Computed values

Calculations on BaSrTaNbO6 (#216) with SevenNet-l3i5 (machine-learned potential) (remark: doubtful: the cell and its end members may not have kept one structure) yield an energy of mixing from Ba2TaNbO6 and Sr2TaNbO6 in the Fm-3m structure of 3.393 meV/atom.